Computed values

AgAl7F24 (P-1), treated as non-magnetic; r2SCAN0; theoretical electronic band gap: 2.87 eV
Bi2LiTe4 (R-3m); r2SCAN+rVV10; volumetric mass density: 7.13 g cm⁻³; formation energy ΔEcp relative to the most competing phases: 68 meV atom⁻¹; atomization energy per atom: 2.77 eV/atom; electronic DOS g(EF): 0.64 per eV per atom
Ce2N10ZnZr5 (Cm), (001) face; r²SCAN (remark: may be polar); E_surf: 1.36 J m⁻²
AgClIr2P2 (P4mm); r²SCAN; magnetic moment: 0.00 μB/atom
Ag8Ba2Cd6Pt3 (R-3m), (21-31) face; r²SCAN; E_surf: 0.84 J m⁻²
Ga2Se4Zr (P3m1), start: r²SCAN; G₀W₀@r2SCAN; minimum direct gap from r²SCAN-based G₀W₀: 2.22 eV; difference between the direct and fundamental band gaps (G0W0 from r2SCAN): 0.68 eV
BaPd2Sn (Pnma), (110) face; r²SCAN; work function Φ: 3.24 eV
As2Ca4Te3Zn2 (P-3m1); G₀W₀@r2SCAN (with r2SCAN's spin-orbit coupling added); theoretical energy of the minimum direct gap above Eg in G₀W₀ with SO coupling: 0.02 eV
Cr17FeSi36 (P4/mmm); r²SCAN; volumetric mass density: 5.17 g cm⁻³; formation energy ΔEcp relative to the most competing phases: 17 meV atom⁻¹; atomization energy per atom: 4.55 eV/atom; electronic DOS g(EF): 0.11 per eV per atom
GeIn3O6 (Cmc21), (011) face; r²SCAN; E_surf: 0.46 J m⁻²
CsCuPo3Th (P21/m), (100) face; r2SCAN+rVV10; VBM depth below vacuum: 2.81 eV
gallium molybdate (R-3); r²SCAN; shear elastic modulus: 21 GPa; tensile modulus: 48 GPa
Ga5In7S18 (Cm); r2SCAN+rVV10; magnetic moment: 0.00 μB/atom
Al35O3N33 (P3m1); r²SCAN; volumetric mass density: 3.23 g cm⁻³; formation energy ΔEcp relative to the most competing phases: 21 meV atom⁻¹; atomization energy per atom: 5.84 eV/atom
Hf3CoIrCuInSb2 (P3m1); HSE06; theoretical electronic band gap: 0.92 eV
AlCu16La15O48 (Cm); r2SCAN+U; enthalpy of formation: -2.22 eV/atom